PbTe$_3$ [P4/mmm, No. 123] was studied in HSE06 (remark: doubtful: it includes the strain energy of another functional's geometry), where its formation enthalpy equals -0.13 eV per atom.
KTlPb$_2$Br$_6$ [R3, No. 146] was studied in PET-MAD-S 1.6 (machine-learned potential), where its formation enthalpy equals -1.36 eV per atom.
Within r2SCAN+rVV10, 2H-vanadium ditelluride is found to have a formation enthalpy of -0.41 eV per atom.
Within SCAN, Na$_2$LiGaI$_4$ [I4/mmm, No. 139] is found to have a formation enthalpy of -1.26 eV per atom.
HfPS [P4/nmm] was studied in HSE06 (remark: doubtful: it includes the strain energy of another functional's geometry), where its formation enthalpy equals -1.28 eV per atom.
Mg$_3$Pt$_2$CuGa$_3$ [P$\bar{6}$2m, No. 189] was studied in LDA (remark: doubtful: it includes the strain energy of another functional's geometry), where its formation enthalpy equals -0.53 eV per atom.
Ag$_2$CuGeTe$_4$ [I$\bar{4}$2m, No. 121] was studied in PBEsol, where its formation enthalpy equals -0.02 eV per atom.
NbPtIn [F$\bar{4}$3m, No. 216] was studied in r2SCAN, where its formation enthalpy equals -0.56 eV per atom.
YAgTe$_2$ [P$\bar{4}$2$_1$m, No. 113] was studied in WC (remark: doubtful: it includes the strain energy of another functional's geometry), where its formation enthalpy equals -0.90 eV per atom.
Within MS2, A15 Nb3Pt [Pm-3n] is found to have a formation enthalpy of -0.44 eV per atom.
Within MACE-MPA-0 (machine-learned potential), Ge$_3$Te [P4/mmm, No. 123] is found to have a formation enthalpy of 0.15 eV per atom.
Within PET-OMat-S (machine-learned potential), SnPb3STe2Se [Pm] is found to have a formation enthalpy of -0.44 eV per atom.
Cd$_4$SSe$_2$Te [R3m, No. 160] was studied in MS1, where its formation enthalpy equals -0.56 eV per atom.
CdTl2SiSe4 [I-42m] was studied in HSE06, where its formation enthalpy equals -0.58 eV per atom.
Within GAM, Rb$_2$TlInTe$_2$ [Pm, No. 6] is found to have a formation enthalpy of -0.52 eV per atom.
Ba$_2$ZrSnN$_4$ [I$\bar{4}$, No. 82] was studied in PET-OMAD-S (machine-learned potential), where its formation enthalpy equals -0.82 eV per atom.
Tl$_2$SBr$_3$Cl$_3$ [Fmm2, No. 42] was studied in r2SCAN, where its formation enthalpy equals -0.63 eV per atom.
Within r2SCAN, Co2NiCu3Zn3Al3 [Cmm2] is found to have a formation enthalpy of -0.27 eV per atom.
Within SevenNet-l3i5 (machine-learned potential), ZnZr$_3$ [Pmmn, No. 59] is found to have a formation enthalpy of -0.10 eV per atom.
Within RPA@r2SCAN, NbVW$_2$ [F$\bar{4}$3m, No. 216] is found to have a formation enthalpy of -0.05 eV per atom.
Within LDA, TaNbN$_2$ [Cmc2$_1$, No. 36] is found to have a formation enthalpy of -1.58 eV per atom.
Within HSE06, YAlCO [R$\bar{3}$m, No. 166] is found to have a formation enthalpy of -1.78 eV per atom.
Within SCAN, HfZr$_2$ [P$\bar{6}$m2, No. 187] is found to have a formation enthalpy of 0.02 eV per atom.
GaAlSe$_3$ [R32, No. 155] was studied in HSE06 (remark: doubtful: it includes the strain energy of another functional's geometry), where its formation enthalpy equals -0.70 eV per atom.
Within MACE-MPA-0 (machine-learned potential), Na$_2$LaO$_6$I [R$\bar{3}$, No. 148] is found to have a formation enthalpy of -1.83 eV per atom.
Ti$_2$ZnN [R$\bar{3}$m, No. 166] was studied in vdW-DF-C09, where its formation enthalpy equals -1.34 eV per atom.
Within PBEsol, BaTiV$_2$O$_8$ [P$\bar{3}$m1, No. 164] is found to have a formation enthalpy of -2.80 eV per atom.
Within BEEF-vdW, Hf$_2$ZrTiSe$_8$ [C2/m, No. 12] (remark: doubtful: it includes the strain energy of another functional's geometry) is found to have a formation enthalpy of -1.25 eV per atom.
YGaOSe$_2$ [P4/nmm, No. 129] was studied in HSE06, where its formation enthalpy equals -1.90 eV per atom.
Within PBEsol, TaNbW$_2$C$_2$ [Pm, No. 6] is found to have a formation enthalpy of -0.37 eV per atom.
Mg6AuZn [I4/mmm] was studied in mBEEF, where its formation enthalpy equals -0.22 eV per atom.
Within PET-OMAD-S+D3(BJ) (machine-learned potential), Cs$_2$TiBr$_4$Cl$_2$ [I4/mmm, No. 139] is found to have a formation enthalpy of -1.88 eV per atom.